Computed values

Within HSE12s, a tin-for-arsenic substitution (site 1 of 3) in AlAs₃BGa (Cm, no. 8) (1 in 18) (remark: doubtful: a missing or small moment may come from starting with too little spin, or none) is found to have a total spin moment per cell of 0.000 μB and a maximum local spin moment of 0.000 μB.
A silicon-for-arsenic substitution (next to 4 Al) in Al₂AsBP₂ (P3m1, no. 156) (1 in 8) was studied in HSE (remark: doubtful), where its total spin moment per cell equals 0.000 μB and its maximum local spin moment equals 0.000 μB.
A neutral missing beryllium atom in BeN₂OSr₃ (P4/mmm, no. 123) (28-atom cell) was studied in TASK, where its total spin moment per cell equals 2 μB and its maximum local spin moment equals 0.637 μB.
Within r²SCAN, a mercury-for-gallium substitution in alpha-Ga₂O₃ (R-3c, no. 167) (1 in 16) is found to have a total spin moment per cell of 1 μB and a maximum local spin moment of 0.189 μB.